First-principles data

| Compound | Space group | Functional | Result | experiment |
|---|---|---|---|---|
| Ba3Ga3SbSi2O14 | P321 | DFT (r2SCAN) | volumetric mass density 5.22 g cm⁻³; signed distance to the hull of all other phases (positive above) -40 meV per atom; atomisation energy per atom 5.57 eV atom⁻¹ | - |
| SnCa2I6 | No. 148 | r2SCAN+rVV10 | volumetric mass density 4.38 g cm⁻³; signed distance to the hull of all other phases (positive above) -1 meV per atom; atomisation energy per atom 3.25 eV atom⁻¹ | - |
| ordered Na0.5Li1.5S | No. 26 | r2SCAN+rVV10 | volumetric mass density 1.89 g cm⁻³; signed distance to the hull of all other phases (positive above) 42 meV per atom; atomisation energy per atom 3.44 eV atom⁻¹ | - |
| PdV2 | No. 69 | DFT (r2SCAN) | volumetric mass density 8.39 g cm⁻³; signed distance to the hull of all other phases (positive above) 42 meV per atom; atomisation energy per atom 4.64 eV atom⁻¹; DOS at E_F 0.97 per eV per atom | - |
| RbBrClF | P21/m | r2SCAN+rVV10 | volumetric mass density 3.63 g cm⁻³; signed distance to the hull of all other phases (positive above) 5 meV per atom; atomisation energy per atom 2.71 eV atom⁻¹ | - |
| KBr2Cl | Pnma | r2SCAN+rVV10 | volumetric mass density 3.31 g cm⁻³; signed distance to the hull of all other phases (positive above) -14 meV per atom; atomisation energy per atom 2.46 eV atom⁻¹ | - |
| Na4SbP3O12 | No. 155 | r2SCAN+rVV10 | volumetric mass density 3.24 g cm⁻³; signed distance to the hull of all other phases (positive above) 59 meV per atom; atomisation energy per atom 4.86 eV atom⁻¹ | - |
| SnBaS2 | No. 9 | r2SCAN+rVV10 | volumetric mass density 4.51 g cm⁻³; signed distance to the hull of all other phases (positive above) 16 meV per atom; atomisation energy per atom 4.48 eV atom⁻¹ | SnBaS2 (monoclinic, P21/c): density = 4.6298 g/cm³ (X-ray density) |
| GaOBr | No. 59 | DFT (r2SCAN) | volumetric mass density 5.03 g cm⁻³; signed distance to the hull of all other phases (positive above) 75 meV per atom; atomisation energy per atom 3.85 eV atom⁻¹ | - |
| LaMoSbO6 | P-421m | DFT (r2SCAN) | volumetric mass density 5.29 g cm⁻³; signed distance to the hull of all other phases (positive above) 56 meV per atom; atomisation energy per atom 5.67 eV atom⁻¹ | - |
| PdK6Te2 | No. 189 | DFT (r2SCAN) | volumetric mass density 2.84 g cm⁻³; signed distance to the hull of all other phases (positive above) 55 meV per atom; atomisation energy per atom 2.30 eV atom⁻¹ | - |
| Ba3NaN | No. 221 | DFT (r2SCAN) | volumetric mass density 3.90 g cm⁻³; signed distance to the hull of all other phases (positive above) 146 meV per atom; atomisation energy per atom 2.64 eV atom⁻¹; DOS at E_F 0.74 per eV per atom | - |
| MgP2O6 | No. 5 | DFT (r2SCAN) | volumetric mass density 2.50 g cm⁻³; signed distance to the hull of all other phases (positive above) 47 meV per atom; atomisation energy per atom 5.38 eV atom⁻¹ | MgP2O6 (amorphous): density = 2.43 g/cm³ (melt-quenched glass) |
| Sr2Mg3Hg | R-3m | DFT (r2SCAN) | volumetric mass density 4.23 g cm⁻³; signed distance to the hull of all other phases (positive above) 41 meV per atom; atomisation energy per atom 1.76 eV atom⁻¹; DOS at E_F 0.71 per eV per atom | - |
| Ir2VB2 | No. 9 | DFT (r2SCAN) | volumetric mass density 14.07 g cm⁻³; signed distance to the hull of all other phases (positive above) 138 meV per atom; atomisation energy per atom 6.66 eV atom⁻¹; DOS at E_F 0.45 per eV per atom | - |
| sodalite-type Al3Li4Si3O12Cl | - | DFT (r2SCAN) | volumetric mass density 2.33 g cm⁻³; signed distance to the hull of all other phases (positive above) 4 meV per atom; atomisation energy per atom 5.84 eV atom⁻¹ | - |
| Ru2BaSb2 | No. 139 | DFT (r2SCAN) | volumetric mass density 7.86 g cm⁻³; signed distance to the hull of all other phases (positive above) 50 meV per atom; atomisation energy per atom 4.47 eV atom⁻¹; DOS at E_F 0.32 per eV per atom | - |
| LiAs3O4Cl2 | No. 1 | r2SCAN+rVV10 | volumetric mass density 3.77 g cm⁻³; signed distance to the hull of all other phases (positive above) 31 meV per atom; atomisation energy per atom 3.87 eV atom⁻¹ | - |
| Sn2CuBa | No. 63 | DFT (r2SCAN) | volumetric mass density 6.64 g cm⁻³; signed distance to the hull of all other phases (positive above) 25 meV per atom; atomisation energy per atom 3.61 eV atom⁻¹; DOS at E_F 0.45 per eV per atom | - |
| KBiF4 | Pmmn | DFT (r2SCAN) | volumetric mass density 5.30 g cm⁻³; signed distance to the hull of all other phases (positive above) 20 meV per atom; atomisation energy per atom 3.88 eV atom⁻¹ | - |
| TiIn2F6 | No. 225 | r2SCAN+rVV10 | volumetric mass density 4.31 g cm⁻³; signed distance to the hull of all other phases (positive above) 52 meV per atom; atomisation energy per atom 4.58 eV atom⁻¹ | - |
| AcPO4 | No. 180 | DFT (r2SCAN) | volumetric mass density 5.07 g cm⁻³; signed distance to the hull of all other phases (positive above) 47 meV per atom; atomisation energy per atom 6.33 eV atom⁻¹ | - |
| AlAgCs2F6 | No. 166 | r2SCAN+rVV10 | volumetric mass density 5.05 g cm⁻³; signed distance to the hull of all other phases (positive above) 7 meV per atom; atomisation energy per atom 4.48 eV atom⁻¹ | - |
| RhGeSi2As3 | No. 1 | r2SCAN+rVV10 | volumetric mass density 5.76 g cm⁻³; signed distance to the hull of all other phases (positive above) 17 meV per atom; atomisation energy per atom 4.40 eV atom⁻¹ | - |
| BiHgSrH | No. 156 | DFT (r2SCAN) | volumetric mass density 8.19 g cm⁻³; signed distance to the hull of all other phases (positive above) 55 meV per atom; atomisation energy per atom 2.19 eV atom⁻¹ | - |
| ordered Na0.5Li1.5Ge | No. 62 | DFT (r2SCAN) | volumetric mass density 2.90 g cm⁻³; signed distance to the hull of all other phases (positive above) -19 meV per atom; atomisation energy per atom 2.61 eV atom⁻¹; DOS at E_F 0.17 per eV per atom | - |
| TiKRb2OF5 | No. 79 | DFT (r2SCAN) | volumetric mass density 3.52 g cm⁻³; signed distance to the hull of all other phases (positive above) -31 meV per atom; atomisation energy per atom 4.71 eV atom⁻¹ | - |
| ScGe2F7 | Immm | r2SCAN+D4 | volumetric mass density 3.43 g cm⁻³; signed distance to the hull of all other phases (positive above) 65 meV per atom | - |
| H6O2SnCl6 | No. 150 | r2SCAN+rVV10 | volumetric mass density 2.54 g cm⁻³; signed distance to the hull of all other phases (positive above) 13 meV per atom; atomisation energy per atom 3.10 eV atom⁻¹ | - |
| Be3Cu2P | No. 166 | DFT (PBEsol) | volumetric mass density 5.11 g cm⁻³; DOS at E_F 0.31 per eV per atom | - |
| antifluorite Li2Se | Fm-3m | r2SCAN+rVV10 | volumetric mass density 2.91 g cm⁻³; signed distance to the hull of all other phases (positive above) -329 meV per atom; atomisation energy per atom 3.40 eV atom⁻¹ | density = 2.83 g/cm³ (fluorite, X-ray), cohesive energy = 3.34 eV per atom (heats of formation) |
| BiCdSrH | No. 166 | DFT (r2SCAN) | volumetric mass density 6.46 g cm⁻³; atomisation energy per atom 2.39 eV atom⁻¹ | - |